Calculated properties

With DFT-r2SCAN, we obtain for cubic PmB6 (Pm-3m, no. 221) a bulk modulus of 182 GPa.
Calculations on tetragonal LaRuGe (P4/nmm, no. 129) with DFT-r2SCAN yield a formation energy of -0.74 eV per atom.
Calculations on Y10Ge5Sb (Amm2) with DFT-r2SCAN yield a formation energy of -0.95 eV per atom.
Calculations on cubic Ti3SnO (Pm-3m, no. 221) with r²SCAN+rVV10 yield a volume of 14.7 Å3/atom.
Calculations on orthorhombic CeSnGe (Cmcm, no. 63) with DFT-PBEsol yield a volume of 23.9 Å3/atom.
With DFT-r2SCAN, we obtain for the (011) surface of Zr2IrPtAuHg (Amm2) a γ_surf of 1.57 J/m2.
Calculations on scheelite-type SrZnF4 with DFT-r2SCAN yield a formation energy of -3.40 eV per atom.
Calculations on cubic Ba4Pt6O19 (I23, no. 197) with DFT-r2SCAN (remark: the crystal is unstable) yield an energy cost of O2 loss of -0.22 eV per molecule.
With r²SCAN+rVV10, we obtain for orthorhombic Mg2In12Sn10PTe23 (Imm2, no. 44) an energy relative to the most stable decomposition products of 58 meV/atom and a density of states at the Fermi energy of 0.36 per eV per atom.
With DFT-r2SCAN, we obtain for the (10-11) surface of Ta2MnCo3 (R-3m) a γ_surf of 2.80 J/m2.
Calculations on cubic Ca3ZnO (210) (Pm-3m, no. 221) with DFT-PBEsol yield a γ_surf of 0.82 J/m2.
Calculations on orthorhombic Li3PSe4 (Pmn21, no. 31) with DFT-r2SCAN yield a theoretical E_gap of 2.26 eV.